| Compound | Case | Functional | Remark | Nuclear quadrupole coupling constant C_Q of ¹⁷O [MHz] |
|---|---|---|---|---|
| amorphous InGaZnO4 (cooled at 3 K/ps) | O atom (bonded to 2 In and 1 Ga at 1.85 to 2.13 Å), defect-free, quenched sample 8 | r2SCAN with semicore states | such values missed their lab check; a learned potential made the glass | 3.18 |